crystal  space group  system  theory  remark  result  observed
α-vanadium pentoxide  -  -  HSE06  doubtful: it relaxed to a cell whose proportions differ from the given one's by over 8%  E$_f$ -2.36 eV per atom  formation enthalpy -1551 kJ/mol (orthorhombic, 298 K)
Zn$_6$S$_5$Se  P31m  -  PET-OMAD-S (machine-learned potential)  -  volume per atom 19.7 Å³ per atom  -
AlGaNP(110) surface  Pmc2$_1$  12.1 Å thin film  r2SCAN+D3(BJ)-ATM  -  surface energy γ 0.92 J m⁻²  -
Cu$_3$MoTi$_4$  P4/mmm  Nb substitutional on Mo (NbMo), 1/4 substitution  r2SCAN  -  energy of substitution 0.55 eV  -
In$_6$NiRh$_5$(001) surface  P2/m  13.7 Å thin film  HSEsol  -  mean density of states in a window of roughly ±0.2 eV centred on E$_F$ 0.302 states/eV per atom  -
LaCaPTe(11$\bar{2}$0) surface  R3m  19.5 Å thin film  PBEsol  -  surface energy γ 0.95 J m⁻²  -
Zn$_2$Mo$_3$N(001) surface  P4$_1$32  6.7 Å thin film  PBEsol  -  surface energy γ 2.70 J m⁻²  -
NaCl-type indium arsenide  -  Pd substitutional on In (PdIn), 1/16 substitution  PBEsol  doubtful  energy of substitution -0.42 eV  -
CuNi$_4$Sc  F$\bar{4}$3m  neutral Ni vacancy (VNi), 24-site supercell, all Δμ = 0 relative to the elemental phases  PBEsol  doubtful  E$_f$ 1.62 eV  -
zirconia(110) surface  Pca2$_1$  3.6 Å thin film  r2SCAN  -  conduction band minimum below the vacuum level 2.19 eV  ZrO2 (phase not stated): electron affinity 2.07 eV
WTaS$_3$Se  Pm  Te substitutional on S (TeS) (site 6 of 6), 1/12 substitution  LDA  doubtful: the cells may differ in a second way, such as a distortion that only some of them made, so their differences needn't come from the stated change  mean density of states in a window of roughly ±0.4 eV centred on E$_F$ 0.462 states/eV per atom  -
ordered Si$_{0.5}$Ge$_{0.5}$  P2$_1$/m  neutral Ge vacancy (VGe) (site 1 of 3), 48-atom host supercell  PBEsol  -  average outward breathing displacement of the defect's nearest neighbours -0.429 Å; maximum host-atom displacement Δr$_{max}$ 0.837 Å  -
Ga$_{10}$PdSr$_2$  I4/mmm  Ba substitutional on Sr (BaSr), 1/4 substitution  BEEF-vdW  doubtful: it includes the strain energy of another functional's geometry  energy of substitution -0.22 eV  -
Al$_5$InP$_3$Sb$_3$  P3m1  Zn substitutional on In (ZnIn), 1/4 substitution  PBEsol  doubtful: the moment doesn't fit the electron count, so bands are partly filled on this k-mesh  total spin moment per cell 0.556 Bohr magnetons; largest local spin magnetic moment μ$_{spin}$ 0.059 Bohr magnetons  -
OsLi$_4$H$_6$  R$\bar{3}$c  neutral Os vacancy (VOs), 44-atom host supercell  LAK  -  total spin moment per cell 2 Bohr magnetons; largest local spin magnetic moment μ$_{spin}$ 0.841 Bohr magnetons  -
Zn$_2$Pt$_3$  -  (0001) surface slab, slab thickness ca. 11 Å, Miller indices {111} in the underlying cubic lattice, Rh substitution at the outermost Pt positions  LDA+SOC  -  mean density of states in a window of roughly ±0.2 eV centred on E$_F$ 0.900 states/eV per atom  -